First-principles data

Within BEEF-vdW, the Au5Hf (100) surface (C2/m, No. 12) (film thickness 13.2 Å) is found to have a density of states within about 0.2 eV of the Fermi energy of 0.473 states/eV per atom. Within DFT (r2SCAN), the Al2FeMn (100) surface (I-4m2, No. 119) (film thickness 5.4 Å) is found to have a total magnetic moment per atom of 1.43 μB per atom. A vanadium dopant on a Ta site in A15 SnTa3 (1 out of 24) was studied in PET-OMAD-S (machine-learned potential), where its ΔE_sub equals 0.12 eV. CuCo6 (C2/m, No. 12) was studied in DFT (PBEsol), where its unit-cell edge length a equals 8.167 Å, its lattice constant b equals 2.462 Å, its lattice constant c equals 7.373 Å, its ρ equals 9.392 g/cm3, its mean distance to the closest neighbouring atom equals 2.431 Å and its β (conventional cell) equals 95.70 °.